Calculations on Br2ClCsPb (P4/mmm) with PW91 yield a hole mass (harmonic mean over directions) of 0.180 m_e.
With GGA-PBEsol, we obtain for Fe5Mn (P2/m) an energy of formation of 0.03 eV/atom.
With rSCAN, we obtain for the neutral H_i defect in AsCNb2 MAX phase (32-atom supercell) a density of states within about 0.4 eV of the Fermi level of 0.336 states/eV per atom.
With r²SCAN, we obtain for the neutral F_i defect in galena (lead sulfide) (supercell of 32 atoms, under sulfur-rich conditions) (remark: doubtful: it includes the strain energy of another functional's geometry) a defect formation energy of -2.09 eV.
Calculations on the (010) face of N3Nb2Ta (Cm) (slab thickness = 8.8 Å) with r²SCAN yield a work function of 4.29 eV.
With GGA-PBE, we obtain for the (110) face of CuNiTi (I4mm) (slab thickness = 10.8 Å) a computed band gap of 0.00 eV.
With GGA-PBEsol, we obtain for PbCdHgSn2S5 (I4mm) (remark: doubtful: the cell and its end members may not have kept one structure) an energy of mixing from PbCd2Sn2S5 and PbHg2Sn2S5 in the I4/mmm structure of 1.127 meV/atom.
With r²SCAN, we obtain for CsGa4H4Sr (P2/m) a density of states within about 0.4 eV of the Fermi level of 0.168 states/eV per atom.